Computed values

Li5Mg2Ag5 (20-1) surface (C2/m) | r2SCAN meta-GGA | work function φ 3.10 eV
ScFe3Si2 (30-31) surface (P6/mmm) | r2SCAN meta-GGA | work function φ 3.99 eV
DyIr2Si2 (P4/nmm), (100) surface | r2SCAN meta-GGA | work function φ 4.35 eV
Sc8RuAg2 (20-1) surface (C2/m) | r2SCAN meta-GGA | work function φ 3.31 eV
Ti2P (Pnma), (001) surface | r2SCAN meta-GGA | work function φ 3.94 eV
CoPt3Bi8 (110) surface (P2/m), spin-unpolarized | r2SCAN+rVV10 | work function φ 4.56 eV
Ti6ON5 (131) surface (C2/m) | r2SCAN meta-GGA | work function φ 2.58 eV
Sc7Si2Te2 (010) surface (Imm2) | r2SCAN meta-GGA | work function φ 3.71 eV
NbMo3 (210) surface (Fm-3m) | r2SCAN+rVV10 | work function φ 4.11 eV
Ni3Be2Si (10-12) surface (P-3m1), spin-unpolarized | r2SCAN+rVV10 | work function φ 5.16 eV
Mo7Tc (113) surface (P4/mmm) | r2SCAN meta-GGA | work function φ 4.33 eV
Co2ZnSi (110) surface (Fm-3m) | r2SCAN meta-GGA | work function φ 4.96 eV
Y3Rh4Hg (01-15) surface (R-3m) | DFT (PBEsol) | work function φ 3.44 eV
Ho2Sc3Se6 (C2/m), (10-1) surface | r2SCAN+rVV10 | work function φ 3.15 eV
TaMo7 (103) surface (Immm) | r2SCAN meta-GGA | work function φ 3.91 eV
AgCr2Te4 (111) surface (Fd-3m) | r2SCAN meta-GGA | work function φ 4.57 eV
AsTe (110) surface (Fm-3m) | r2SCAN+rVV10 | work function φ 4.44 eV
LuCo3Be2 (P6/mmm), (30-31) surface | DFT (PBEsol) | work function φ 4.20 eV
HoCd3Pb (105) surface (Imma) | r2SCAN meta-GGA | work function φ 3.85 eV
Zr6Sn2O (101) surface (P4/mnc) | DFT (PBEsol) | work function φ 4.12 eV
Ni2TiSi (110) surface (Fm-3m), spin-unpolarized | r2SCAN meta-GGA | work function φ 4.21 eV
Sc4TaN5 (001) surface (I4/m) | r2SCAN meta-GGA | work function φ 2.12 eV
Y2AlGe3 (210) surface (Pnma) | DFT (PBEsol) | work function φ 3.84 eV
A15 Mo3Ge (221) surface (Pm-3n) | r2SCAN meta-GGA | work function φ 4.18 eV